Simulation summary

titanium(IV) oxide-II (Pbcn), -1.5% biaxial strain in (001), no Poisson relaxation / GFN1-xTB (tight binding) / strain energy 4.195 meV per atom / mean biaxial stress (tension positive) -5.075 GPa
monoclinic CdMg2ZnO4 (Pm), +1.12% shear, axes [010] and [001] / MACE-MPA-0 (machine-learned potential) / strain energy 0.158 meV per atom / shear stress 0.338 GPa
cubic SnSi3C4 (P-43m), +1% axial strain in the [111] direction / DFT (PBE) / strain energy 1.497 meV per atom / uniaxial tensile stress (negative in compression) 4.109 GPa
monoclinic W2Mo2Te5SSe2 (Cm), +2.4% biaxial strain in (100), no Poisson relaxation / r2SCAN+rVV10 (remark: doubtful) / strain energy 15.24 meV per atom
rhombohedral silver bismuth sulphide (AgBiS2) (R-3m), +1.2% axial strain in the [11-20] direction / CHGNet 0.3.0+D3(BJ) (machine-learned potential) / strain energy 0.164 meV per atom / uniaxial tensile stress (negative in compression) 0.208 GPa
Li2TaNbO6 (R3), +2.25% biaxial strain in the (0001) plane / DFT (PBE) / strain energy 6.468 meV per atom / mean biaxial stress (tension positive) 4.411 GPa
trigonal InGaPSb (P3m1), +1.6% biaxial strain in (0001), no Poisson relaxation / PET-OMAD-S (machine-learned potential) / strain energy 4.644 meV per atom / mean biaxial stress (tension positive) 1.652 GPa
tetragonal hafnium zirconate (HfZrO4) (P-4m2), +3.6% axial strain in the [001] direction / PET-MAD-S 1.6 (machine-learned potential) / strain energy 11.99 meV per atom / uniaxial tensile stress (negative in compression) 8.908 GPa
cubic perovskite SrNbO3 (Pm-3m), +1% uniaxial strain along [001] / PET-OMat-S (machine-learned potential) / strain energy 1.117 meV per atom / uniaxial tensile stress (negative in compression) 2.618 GPa
hexagonal TaNbN2 (P-62m), +3% shear, axes [1-100] and [0001] / SevenNet-0 (machine-learned potential) / strain energy 4.496 meV per atom / shear stress 4.336 GPa
orthorhombic Mg2Cu (Fddd), -1% axial strain in the [010] direction / PET-OMat-S (machine-learned potential) / strain energy 0.451 meV per atom / uniaxial tensile stress (negative in compression) -0.807 GPa
SiGe (Pmma), -3% biaxial strain in the (100) plane, other dimensions held / GFN1-xTB (tight binding) / strain energy 25.78 meV per atom / mean biaxial stress (tension positive) -6.336 GPa
orthorhombic TiTaSiGe (Pmmm), -4.5% biaxial strain in (001), no Poisson relaxation / PET-OMat-S (machine-learned potential) / strain energy 62.47 meV per atom / mean biaxial stress (tension positive) -15.26 GPa
orthorhombic nickel monogermanide, (001) plane strained biaxially by +3% / PET-MAD-S 1.6 (machine-learned potential) / strain energy 12.95 meV per atom / mean biaxial stress (tension positive) 4.969 GPa
tetragonal GaAlN2 (P4/mmm), (001) plane strained biaxially by -1.6% / WC / strain energy 6.610 meV per atom
monoclinic BeCd4Se2Te3 (Cm), -1% axial strain in the [001] direction / DFT (PBEsol) / strain energy 0.311 meV per atom / uniaxial tensile stress (negative in compression) -0.315 GPa